Computed values

Pd6Ba2SbAs [R-3m, no. 166]; r2SCAN meta-GGA; density of electronic states at ε_F: 0.52 per eV per atom
Y-Zn-Al compound YZnAl2 [Cmcm, no. 63]; r2SCAN meta-GGA; density of electronic states at ε_F: 0.60 per eV per atom
NiPd2Se6 [C2/m]; r²SCAN+rVV10; density of electronic states at ε_F: 0.27 per eV per atom
La2Fe2O7 [Fd-3m]; r²SCAN+U; density of electronic states at ε_F: 0.18 per eV per atom